At the RPBE on rescaled r2SCAN geometries level, an extra He atom in amorphous Ru50Ta50 (in one cell, at the most stable site, with nearby atoms Ta 1.96, Ru 2.42, Ru 2.56 Å away, without zero-point energy) (remark: not checked against measurements; a site's energy may be too low, if the glass itself settled; a learned potential made the glass) shows an incorporation energy at the most stable site per atom, relative to He gas of 2.84 eV.
At the HSE level, an arsenic dangling bond with three Ga neighbours plus an added H atom, near the interface of a HfO2 on GaAs(110) stack (1.1 Å into the GaAs from interface 2, the lower (110) face of GaAs against HfO2) (remark: one site in one model; one charge is only metastable; a lower structure may be missing; the passivant doesn't stay bonded at the defect; the defect moves or rebonds away from this site; a nearby site is lower; a lower state of another sort isn't counted; includes a wider rearrangement of the stack; its depth differs with its charge; this method missed its lab check) shows a -1/-2 trap level above the GaAs valence band edge of 1.34 eV.
According to transition-state theory on rev-vdW-DF2 with r2SCAN+rVV10's prefactor, a single Al adatom on monolayer MoSe2 (remark: the same calculation in r2SCAN+rVV10 missed its lab check on barriers; the program warned about an electronic state) has a hopping rate per path in the easiest direction at 25 °C of 2.8e+09 s⁻¹, a hopping rate per path in the easiest direction at 100 °C of 1.3e+10 s⁻¹, a hopping rate per path in the easiest direction at 250 °C of 7.8e+10 s⁻¹ and a hopping rate per path in the easiest direction at 400 °C of 2.1e+11 s⁻¹.
At the HSE level, Se_O in rhombohedral YOF shows a dNN(Se–O) at q = +6 of 1.70 angstrom, an off-centre displacement of the Se atom at charge +6 of 2.24 angstrom, a dNN(Se–O) at q = +4 of 1.82 angstrom, an off-centre displacement of the Se atom at charge +4 of 1.95 angstrom, a dNN(Se–O) at q = +2 of 1.83 angstrom and an off-centre displacement of the Se atom at charge +2 of 0.39 angstrom.
At the r2SCAN+rVV10//rev-vdW-DF2 level, the reaction CH3CHCH* → CH3CCH* + H* on Al-terminated NiAl(100) (remark: not checked against measurements) shows a reaction energy for separately adsorbed reactants and products of -0.27 eV.
According to r2SCAN+rVV10, a C atom (in C2H6Al; bonded to 3 H and Al; one of 2 alike) of the adsorbed product of the step Si-H* + AlMe3 → Si-AlMe2* + CH4 on Si0.5Ge0.5(100)-2×1 with 1 ML of H (one on every dimer atom) (coverage 0.82 per nm²) (remark: one random arrangement of the alloy; the product may have lower forms) has a smallest bonded C–H distance of 1.09 angstrom, a maximum bond distance r_max(C–H) of 1.10 angstrom, an internuclear distance of the carbon-aluminum bond of 1.95 angstrom and a vertical distance above the highest heavy atom of the adsorbate-free surface of 3.7 angstrom.
According to r2SCAN+rVV10, ZrO2 in the antipolar orthorhombic phase, space group Pbca (No. 61) (clamped to the polar phase's (011) plane at +3% biaxial strain, in its own lowest orientation) has a mean Bader net atomic charge on zirconium of 2.69 e and a mean Bader net atomic charge on oxygen of -1.34 e.
According to HSE, missing O atom with 2 H atoms added, near the boundary of amorphous ZrO2 on amorphous Al2O3 (0.1 Å into the amorphous Al2O3 from interface 1) (remark: one site in one model; this method missed its lab check) has an isotropic 91Zr hyperfine parameter at the most spin-polarized atom in charge state -1 of -103.3 MHz.
At the RPBE//rev-vdW-DF2 level, hydrogen loss from adsorbed N2H4 (N2H4* → NH2NH* + H*) on the Ru(0001) slab carrying 1.9 preadsorbed C5H4Me groups per nm² (1.59 nm² cell) (remark: any barrier to entering the layer is left out) shows an apparent activation energy relative to the gas-phase reactant of 0.56 eV.
According to r2SCAN+rVV10, one NH3 molecule in As2Se3 (amorphous) (at one cell's bottleneck, centred 2.27 Å from the nearest atom of the undisturbed glass, closest contact H to Se 2.64 Å) (remark: not checked against measurements; a learned potential made the glass; a lower path may be missing) has an energy barrier for permeation from the gas phase to the highest saddle point on the most favourable path through the glass of 0.39 eV, a bottleneck energy of the easiest diffusion path through the glass, relative to the most stable site of 1.19 eV and a ZPE-corrected minus uncorrected permeation barrier of 0.06 eV.
At the r2SCAN on HSE06 geometries level, Sc_Hf in monoclinic HfO2 (charge +1, spin 1, about C1 symmetry, nucleus: Sc with 7 O at 2.11 to 2.21 Å, part of the defect, 2.16 Å from the atom with the most spin) (remark: not checked against measurements; a lower, rearranged state exists) shows a ⁴⁵Sc quadrupolar coupling constant CQ of 8.32 MHz.
At the HSE level, Co diffusing interstitially in cubic Sc2O3 (path: the lowest for long-range travel, charge +1) (remark: the supercell may bias an open shell's anisotropy; not checked against measurements) shows a strain derivative of the migration barrier for biaxial strain in the (001) plane (tensile positive), minimum over orientations of -94 meV/%, a maximum ∂Em/∂ε_biax over orientations, (001) plane, tensile strain positive of -16 meV/%, a minimum strain derivative of the migration barrier over orientations, uniaxial stress along [110] (tensile strain positive) of -71 meV/% and a largest (most positive) strain coefficient of the migration energy among orientations, under uniaxial tension along [110] of 59 meV/%.
According to harmonic transition-state theory on rev-vdW-DF2, the dissociation of adsorbed H2 into 2 adsorbed H on Si-terminated tetragonal WSi2(112) precovered with Cl at 8.0 atoms/nm² (1.24 nm² cell) (remark: this method missed its lab check on clean surfaces' barriers; the surface itself rearranges; the layer has a lower arrangement that the search missed; may include a further rebuilding of the surface; the saddle is mainly another motion than the bond's breaking) has a log10 k_fwd (s⁻¹) at 200 °C of 3.0, a log10 k_fwd (s⁻¹) at 300 °C of 4.3 and a log10 k_fwd (s⁻¹) at 400 °C of 5.1.
According to r2SCAN-D4//ωB97X-D3(BJ), the gas-phase proton-transfer reaction GeH3F + HF → GeH2F2 + H2 has an enthalpy of reaction at 298 K of -68.1 kJ mol⁻¹.
According to r2SCAN+rVV10, the reaction Si-O + HCl → Si-Cl + H-O of one molecule with one Si-O bond in Hf2Si2O5N2 (amorphous) (at one 1.62 Å bond picked as typical, with the attacked Si bonded to 4 O, and the leaving O to 1 Si and 2 Hf at angles of 125° and 126° to the bond) (remark: this method missed its lab check on reaction energies; a learned potential made the glass; other bonds change too; the search is unsure in glasses with a metal; the molecule falls apart with no barrier; the attacked bond doesn't fully break) has a product-state energy with the free molecule plus empty glass as the zero of energy (negative = more stable) of 2.56 eV.
According to TASK on r2SCAN geometries, SiGe:Be (F-43m, N_Be = 7.3×10²⁰ cm⁻³, 3.12% of Si sites) (ordered alloy, periodic array of neutral dopants, at the undoped r2SCAN lattice, no spin-orbit coupling) (remark: the same calculation in HSE06 missed its lab check) has a calculated ΔEg (undoped host, same hole density, jellium background) of 0.035 eV, a hole optical effective mass (undoped host, same hole concentration, jellium background) of 0.323 mₑ and an unscreened plasma frequency ħω_p (undoped host, same hole density, compensating jellium) of 2.50 eV.
At the r2SCAN+rVV10 level, the short-circuited Ru/wz-Al0.67Sc0.33N/Ru heterostructure with all layers (0001)-oriented (8 cation planes thick, ordered alloy with zigzag chains of the rarer cation, hcp Ru strained to fit the film, abrupt single-domain model, with 1/3 N removed for each outermost cation at its top interface, polarized away from the top interface, at the interface that the polarization points away from) (remark: not checked against measurements) shows a N_contacts/A for N(film)–Ru(electrode) of 12.1 per nm², a minimum d(N–Ru) across the interface (film N, electrode Ru) of 2.17 angstrom, a mean separation of film N and electrode Ru atoms in contact across the interface of 2.31 angstrom, a N_contacts/A for Al(film)–Ru(electrode) of 16.9 per nm², a minimum d(Al–Ru) across the interface (film Al, electrode Ru) of 2.51 angstrom and a mean separation of film Al and electrode Ru atoms in contact across the interface of 2.69 angstrom.
According to r²SCAN, ZrO2:Nd (6.25 cat%) in the monoclinic P21/c phase with compensating V_O on 1.56% of sites (clamped to the polar phase's (001) plane at -2% biaxial strain, in its own lowest orientation, one quasi-random Zr30Nd2O63 cell) (remark: not checked against measurements) has a relative energy (polar Pca2_1 film = 0) of -17.9 meV per formula unit.
According to LC-ωPBE-D3(BJ)/SMD//B3LYP-D4, H3PO4 + Cd(OH)(TeH)(H2O)2 → P(O)(OH)2(OCd(OH)(H2O)2) + TeH2 in water (undissociated molecules at 1 mol/L in pure water, no explicit solvent) (remark: checked against only a few measurements) has a G(products) − G(reactants) at 25 °C of 16.8 kJ mol⁻¹.
At the r2SCAN ΔSCF on r2SCAN+rVV10 geometries level, an O atom (bonded to C and Hf; O-C 1.41 Å, O-Hf 1.99 Å; one of 2 alike) of intact adsorbed Hf(OiPr)4 on amorphous Al2O3 with 7.2 OH per nm² (coverage 0.45 per nm²) (remark: not checked against measurements; one small patch, and a learned potential made the glass; the surface is metastable, as it has a lower form) shows a core-level O 1s binding-energy shift (relative to O bonded to C and Hf in gaseous Hf(OiPr)4) of -1.14 eV, an initial-state part of the O 1s shift (relative to O bonded to C and Hf in gaseous Hf(OiPr)4) of -0.43 eV and a final-state (screening) part of the O 1s shift (relative to O bonded to C and Hf in gaseous Hf(OiPr)4) of -0.71 eV.
According to r2SCAN+rVV10, a shorted capacitor of monoclinic (P21/c) Hf0.5Zr0.5O2 (001) between Pt(110) electrodes (8 cation planes thick, ordered alloy, clamped to the polar phase's lattice, twofold axis a along the polar phase's long axis, fcc Pt strained to fit the film, abrupt single-domain model, at the narrower of its two interfaces) (remark: not checked against measurements; the electrode is strained by up to 5.7%; an electrode reconstructed) has a N_contacts/A for Hf(film)–Pt(electrode) of 12.6 per nm², a minimum d(Hf–Pt) across the interface (film Hf, electrode Pt) of 2.79 angstrom and a mean separation of film Hf and electrode Pt atoms in contact across the interface of 3.21 angstrom.
At the PBEsol ΔSCF on r2SCAN+rVV10 geometries level, an N atom (in C12H33HfN4; bonded to 2 C and Hf; one of 3 alike) of reacted Hf(NEtMe)4 (turned into C12H33HfN4 (with H from the slab, on O)) on OH/NH-terminated β-Si3N4(0001) with 6.0 OH nm⁻² and 6.0 NH nm⁻² (coverage 0.67 per nm²) (remark: not checked against measurements; the surface is metastable, as it has a lower form; other products may be lower) shows a ΔBE(N 1s) relative to N bonded to 2 C and 1 Hf in Hf(NEtMe)4(g) of 0.36 eV.
According to HSE, B_Si–Mg_Si in 4H-SiC (4H polytype, charge -1, spin 1, on the quasi-cubic site of Si and the quasi-cubic site of Si, about C1 symmetry, nucleus: C with 3 Si at 1.83 Å and 1 Mg at 2.09 Å, 3.6 Å from the atom with the most spin) (remark: the ground state is unsure) has a smallest-magnitude principal value of the ¹³C hyperfine tensor of 1.05 MHz, a ¹³C hyperfine principal value A2 (intermediate in magnitude) of 1.76 MHz, a principal ¹³C hyperfine coupling constant of largest magnitude of 17.3 MHz and a core polarisation term of the ¹³C isotropic HFCC of -6.24 MHz.
At the r2SCAN+rVV10 level, the reaction Si-O + HBr → Si-Br + H-O of one molecule with one Si-O bond in Si4O5N2 (amorphous) (at one 1.64 Å bond picked for a low transition state and for a low product, with the attacked Si bonded to 3 O and 1 N, and the leaving O to 2 Si at an angle of 94° to the bond, at the transition state) (remark: a learned potential made the glass) shows a Si–O distance for the scissile bond (attacked to departing atom) of 1.74 angstrom, a distance from the molecule-derived Br to the attacked Si site of 2.96 angstrom, a distance between the Br of the molecule and the transferred H of 2.08 angstrom and a distance between the leaving-group oxygen and the transferring hydrogen of 1.02 angstrom.